First-principles data

| compound | symmetry | case | functional | remark | result |
|---|---|---|---|---|---|
| zinc-blende boron monophosphide | - | Ni at an interstitial site, μ_i = μ_i(pure element) for every species | r²SCAN with HSE06 band edges | a lower state may be missing; not checked against measurements | formation energy with Fermi level in mid gap 2.80 eV; most stable charge with Fermi level in mid gap 0.00 e |
| rutile SnO2 | P42/mnm | Sb on Sn's site, with the pure elements as reservoirs | HSE06 | not checked against measurements | formation energy with Fermi level in mid gap -0.26 eV; most stable charge with Fermi level in mid gap 1 e; formation energy with Fermi level at valence band top (charge +1) -1.69 eV |